Simulation summary

Within AM05, tetragonal calcium gold zinc germanide CaAuZn2Ge in I4mm is found to have an average DOS within approximately ±0.2 eV of the Fermi level of 0.331 states/eV per atom.
Within r2SCAN0, tetragonal Tl2MnCl5Br in I4mm is found to have a calculated E_g of 2.21 eV.
Within PBEsol, tetragonal intermetallic Zr4AgZn3 in P4/mmm is found to have an average volume per atom of 18.2 Å³/atom.
Within LAK, tetragonal CaCuTeF in P4/nmm is found to have a heat of formation of -2.05 eV atom⁻¹.